Calculated properties

PBE run on NiAg (P-6m2), (11-20) surface, 6.8 Å film finished: mean NN distance = 2.501 Å, distance between the top and bottom atomic planes of the slab = 5.802 Å, closest atom–atom distance = 2.311 Å
PBEsol run on Ni3S2 (R32), (0001) surface, 9.3 Å film finished: mean NN distance = 2.193 Å, distance between the top and bottom atomic planes of the slab = 8.200 Å, closest atom–atom distance = 2.152 Å
PBEsol run on HfTa2C3 (P-3m1), (10-10) surface, 5.5 Å film finished: mean NN distance = 2.035 Å, distance between the top and bottom atomic planes of the slab = 4.312 Å, closest atom–atom distance = 1.980 Å
PBEsol run on B2 AlNi(110) slab (No. 221), d_slab = 12.1 Å finished: mean NN distance = 2.448 Å, distance between the top and bottom atomic planes of the slab = 10.29 Å, closest atom–atom distance = 2.390 Å
PBE run on NiAs-type CuSn(10-10) slab, d_slab = 7.3 Å finished: mean NN distance = 2.582 Å, distance between the top and bottom atomic planes of the slab = 5.496 Å, closest atom–atom distance = 2.516 Å
PBE run on AlCrTiC(10-10) slab (No. 164), d_slab = 5.1 Å (remark: doubtful) finished: mean NN distance = 2.150 Å, distance between the top and bottom atomic planes of the slab = 6.109 Å, closest atom–atom distance = 1.918 Å
PBE run on Pb4S3O, 2D sheet finished: mean NN distance = 2.612 Å, thickness d from the bottommost to the topmost atom = 2.433 Å, lattice constant a = 6.852 Å, average distance from O to its 4 nearest neighbors = 2.506 Å, average distance from S to its 4 nearest neighbors = 2.787 Å
PBEsol run on SnCa2O4(010) slab (No. 55), d_slab = 14.5 Å finished: mean NN distance = 2.132 Å, distance between the top and bottom atomic planes of the slab = 13.26 Å, closest atom–atom distance = 2.021 Å
PBE run on CoRuSi2, film, in (100) orientation,, roughly 9 Å in thickness, outermost Ru sites occupied by Pd finished: mean NN distance = 2.340 Å, thickness d from the bottommost to the topmost atom = 8.081 Å, shortest interatomic distance between a substituted site and the remainder of the film = 2.383 Å
PBEsol run on NbAs (I41md), (110) surface, 6.1 Å film finished: mean NN distance = 2.546 Å, distance between the top and bottom atomic planes of the slab = 5.008 Å, closest atom–atom distance = 2.444 Å
PBE run on AuCd-type IrMo(110) slab, d_slab = 4.7 Å finished: mean NN distance = 2.534 Å, distance between the top and bottom atomic planes of the slab = 3.232 Å, closest atom–atom distance = 2.517 Å
PBE run on orthorhombic ZnSb(010) slab (No. 61), d_slab = 11.7 Å finished: mean NN distance = 2.648 Å, distance between the top and bottom atomic planes of the slab = 9.777 Å, closest atom–atom distance = 2.604 Å